Calculated properties

Within LDA on r2SCAN+rVV10 geometries, a metal–insulator–metal stack (P42/nmc ZrO₂ (100) film, TiN (111) electrodes with Ti termination, short-circuited) (8 cation planes thick, clamped to the polar phase's lattice, pseudocubic indices, fourfold axis in the plane along the polar phase's long axis, rock-salt TiN strained to fit the film, abrupt single-domain model) (remark: not checked against measurements; a band edge is near the Fermi level in r2SCAN+rVV10, so carriers may spill into the film) is found to have a part of the energy relative to the polar capacitor that comes from the two interfaces and the field of -0.29 J/m².